Computed values

ordered Mg0.4Zn0.6S0.6Te0.4 (space group R3m, rhombohedral), lattice parameters set to Cd2Zn3S3Te2 values | r²SCAN | mean nearest-neighbour distance 2.461 Å | mean bond length between the Mg site and its 4 nearest neighbours 2.617 Å